With r2SCAN+rVV10, we obtain for an S atom (in C8H19MoN2S; bonded to H and Mo; accepting an H bond from O) of the adsorbed product of the step O-Mo(NtBu)2(NMe2)* + H2S → O-Mo(NtBu)2(SH)* + HNMe2 (earlier: Mo(NtBu)2(NMe2)2 binds at O-H and loses NMe2 as HNMe2) on α-cristobalite SiO2(101) with 4.9 single silanols per nm² (coverage 0.61 per nm²) (remark: the product may have lower forms) a bond length S-H of 1.35 Å, a bond length S-Mo of 2.37 Å, a hydrogen-bond length from H to its acceptor (accepted from O) of 2.33 Å and a height above the adsorbate-free surface's top heavy atom of 2.5 Å.